Calculated properties

| Formula | Space group | Method | Result |
|---|---|---|---|
| Pd3PtGe2Si2 | Pm | PBEsol | mean bond length at the Pt site for 10-fold coordination 2.690 Å; mean bond length at the Pd site for 10-fold coordination 2.690 Å |
| ordered PtGe0.5Si0.5 | Pm | PBEsol | mean bond length at the Pt site for 10-fold coordination 2.703 Å |